Calculated properties

1. NbCu₂ (No. 139), (100) surface, slab thickness = 8.1 Å: HSE06 hybrid DFT (remark: doubtful: it includes the strain energy of another functional's geometry) surface energy 2.06 J/m²
2. BaIrGa₂ (No. 166), (112̄0) surface, slab thickness = 6.4 Å: GGA-PBEsol surface energy 1.08 J/m²